Calculated properties

When the reaction Ru(C6H6)(chd·H)* + H2 → Ru(chd·H)(H2)* + C6H6 (with the co-reactant's H-H bond parted) on amorphous HfO2 with 6.7 OH per nm², carrying the product of O-H* + Ru(C6H6)(chd) → O-Ru(C6H6)(chd·H)* (1.19 nm² cell) is calculated with r2SCAN+rVV10 (remark: not checked against measurements; a lower path may exist; a structure isn't fully relaxed; one patch of a glass that a learned potential made; the saddle may be that of another motion), the activation energy from the adsorbed state is 1.43 eV and the energy of the transition state with respect to the separated reactants is 1.30 eV.
We ran r2SCAN+rVV10 on the reaction O-H* + Hf(MeCp)2Me2 → O-Hf(MeCp)Me2* + MeCpH (Hf(MeCp)2Me2 = dimethylbis(methylcyclopentadienyl)hafnium) on TiN(111) with θ(O) = 1 at the next N sites and θ(H) = 1/3 on top of the O (1.62 nm² surface unit cell) (remark: this method missed its lab check on barriers; a higher saddle may lie on the way; an unconfirmed saddle) and found that its activation energy from the adsorbed state is 1.67 eV and its energy of the transition state with respect to the separated reactants is 0.58 eV.